Simulation summary

With transition-state theory on optB88-vdW//r²SCAN+rVV10, we obtain for (2,4-dimethylpentadienyl)(ethylcyclopentadienyl)ruthenium adsorbed on amorphous MoO₃ with 4.1 × 10¹⁴ OH/cm² (model of Mo native oxide) (1.46 nm² supercell, gas pressure 10 Pa) (remark: not checked against measurements; an electron probably moves on adsorption; its electronic state is in doubt; one patch of a glass that a learned potential made; the adsorbed molecule is an ion) a log10 of the equilibrium fractional coverage of the molecular (non-dissociated) precursor state at 250 °C, ignoring its reactions of 0.0.